Computed values

rhombohedral PtTe (R-3m, No. 166); r2SCAN+rVV10; energy per unit area required to peel a layer from the bulk: 41.0 meV Å⁻²
hexagonal AlTeBr (P63mc, No. 186); r2SCAN+rVV10; energy per unit area required to peel a layer from the bulk: 13.5 meV Å⁻²
SrCoSi (P4/nmm); r2SCAN+rVV10; energy per unit area required to peel a layer from the bulk: 56.3 meV Å⁻²; exfoliation energy per unit area without the van der Waals term: 46.2 meV Å⁻²
TaTeSe (P3m1); r2SCAN+rVV10; energy per unit area required to peel a layer from the bulk: 24.2 meV Å⁻²
monoclinic YCCl (C2/m, No. 12); r2SCAN+rVV10; energy per unit area required to peel a layer from the bulk: 13.5 meV Å⁻²
monoclinic ZrTe3 (P21/m, No. 11); vdW-DF3-opt2; energy per unit area required to peel a layer from the bulk: 25.9 meV Å⁻²
monoclinic W2MoS6 (Cm, No. 8); r2SCAN+D4; energy per unit area required to peel a layer from the bulk: 20.1 meV Å⁻²
α-SnSe (Pnma, No. 62); vdW-DF-cx; energy per unit area required to peel a layer from the bulk: 37.2 meV Å⁻²
rhombohedral Zr2PCl2 (R-3m, No. 166); optB86b-vdW; energy per unit area required to peel a layer from the bulk: 18.4 meV Å⁻²
trigonal Pb3SnS3I2 (P3m1, No. 156); r2SCAN+rVV10; energy per unit area required to peel a layer from the bulk: 14.2 meV Å⁻²